DFT results

When a pair of B_Sc and Sc_B antisite defects in scandium boride (ScB4) (P4/mbm, No. 127) (charge: 0) is calculated with r2SCAN meta-GGA (remark: ends as another defect, in which an exchanged atom lies far from the site that it was given), the energy cost of swapping two nearby atoms is 7.17 eV.